| crystal | symmetry | system | functional | remark | calculated energy gap between occupied and unoccupied states [eV] |
|---|---|---|---|---|---|
| trigonal ordered TiSnS<sub>0.5</sub>Se<sub>3.5</sub> | P3m1 | neutral Sn-site vacancy (VSn) (site 1 of 2), supercell of 36 atoms | HSE06+D3(BJ) | doubtful: a missing or small moment may come from starting with too little spin, or none | 0.000 |